At the hybrid DFT (HSE06) level, the gold tin antimonide AuSn$_{2}$Sb [R3m] (remark: doubtful) shows a density of states within about 0.4 eV of the Fermi level of 0.448 states/eV per atom.
According to r2SCAN+SOC, the barium scandium zirconium oxide Ba$_{3}$ScZr$_{2}$O$_{9}$ [P$\bar{3}$m1] has a density of states within about 0.4 eV of the Fermi level of 0.602 states/eV per atom.
At the r2SCAN+D4 level, a neutral silver vacancy defect (8-fold site) in Mg-Ag-Cu compound Mg$_{5}$Ag$_{4}$Cu [P4/mmm] (calculated in a cell of 40 atoms) shows a density of states within about 0.4 eV of the Fermi level of 0.278 states/eV per atom.
According to MS0, Y4Au3Al [Pmm2] has a density of states within about 0.4 eV of the Fermi level of 0.788 states/eV per atom.
At the DFT (PBEsol) level, Ni substituting for Fe (12-fold site) in Fe5Al8 [I-43m] (1 in 10) shows a density of states within about 0.4 eV of the Fermi level of 0.531 states/eV per atom, a spin polarisation near the Fermi level of -49.39 %, a net spin moment of the cell of 12.85 μB and a largest spin moment on one atom of 1.822 μB.
According to DFT (r2SCAN), neutral platinum on the cobalt site in Fe-Co-Pt-Ni compound FeCo$_{2}$PtNi$_{4}$ [P4mm] (calculated in a cell of 32 atoms) has a density of states within about 0.4 eV of the Fermi level of 0.804 states/eV per atom, a spin polarisation near the Fermi level of -62.68 %, a net spin moment of the cell of 38.46 μB and a largest spin moment on one atom of 3.106 μB.
At the optB88-vdW level, the tantalum tungsten molybdenum selenide Ta$_{2}$WMoSe$_{8}$ [P$\bar{6}$m2] shows a density of states within about 0.4 eV of the Fermi level of 0.378 states/eV per atom.
At the DFT (PBEsol) level, a nitrogen substitutional on carbon in Ge$_{2}$C [I$\bar{4}$m2] (with 10% nitrogen) (remark: doubtful: the average over energy may be far from the value at the Fermi level itself, and can even change the other way) shows a density of states within about 0.4 eV of the Fermi level of 0.153 states/eV per atom.
At the hybrid DFT (HSE06) level, the Ta-Nb-W compound TaNbW$_{14}$ [Cmmm] shows a density of states within about 0.4 eV of the Fermi level of 0.298 states/eV per atom.
According to DFT (PBEsol), a neutral tungsten vacancy defect (site 2 of 2) in W-Rh-Co compound W$_{2}$Rh$_{3}$Co$_{3}$ [P$\bar{6}$m2] (calculated in a cell of 24 atoms) has a density of states within about 0.4 eV of the Fermi level of 0.957 states/eV per atom, a spin polarisation near the Fermi level of -25.23 %, a net spin moment of the cell of 9.263 μB and a largest spin moment on one atom of 1.210 μB.
At the hybrid DFT (HSE06) level, a fluorine substitutional on sulfur in niobium sulfide NbS [P3m1] (site fraction 1/18) shows a density of states within about 0.4 eV of the Fermi level of 0.495 states/eV per atom.
At the DFT (PBEsol) level, Sc substituting for Al in Fe3Al [Fm-3m] (1 in 8) shows a density of states within about 0.4 eV of the Fermi level of 1.026 states/eV per atom, a spin polarisation near the Fermi level of -20.30 %, a net spin moment of the cell of 46.03 μB and a largest spin moment on one atom of 2.344 μB.